Calculated properties

At the DFT (r2SCAN) level, the tungsten nitride WN2 (P-6m2, hexagonal) shows a lowest ω_opt(Γ) (< 0 if imaginary) of 564.9 cm-1, a mean high-frequency relative permittivity of 13.24 and a n∞ (orientational average) of 3.639.

According to DFT (PBEsol), the tantalum silicide Ta2Si (I4/mcm, tetragonal) has an out-of-plane (c-axis) ρλ product of 16.30 10⁻¹⁶ Ω m².